Simulation summary

We ran r²SCAN + spin-orbit coupling on hole transport in cadmium diphosphide (space group I4122) (remark: The undoped crystal's own electrons and holes change the coefficient by 10 μV/K or more up to 10¹⁸ per cm³ at 900 K, and the second set's often at heavier doping and lower temperature too. Those values hang on the gap, and on giving electrons and holes the same relaxation time. r2SCAN usually makes a gap too narrow. HSE06 gives these bands a gap of 1.36 eV) and found that its Seebeck coefficient at 300 K (doping 1e+18 per cm³) is 491 μV/K, its Seebeck coefficient at 300 K (doping 1e+19 per cm³) is 296 μV/K, its Seebeck coefficient at 300 K (doping 1e+20 per cm³) is 124 μV/K and its Seebeck coefficient at 300 K (doping 1e+21 per cm³) is 29 μV/K. When hole transport in parakeldyshite (Na2ZrSi2O7) (space group P-1) is calculated with HSE06 + spin-orbit coupling, the Seebeck coefficient at 300 K (doping 1e+18 per cm³) is 672 μV/K, the Seebeck coefficient at 300 K (doping 1e+19 per cm³) is 474 μV/K, the Seebeck coefficient at 300 K (doping 1e+20 per cm³) is 278 μV/K and the Seebeck coefficient at 300 K (doping 1e+21 per cm³) is 98 μV/K.